crystal  case  method  remark  E_vac − E_CBM [eV]
BiSbSe3  two-dimensional (2D) nanosheet, uniaxial strain εxx = -2%, x ∥ shortest lattice vector  DFT (LDA)  doubtful  5.16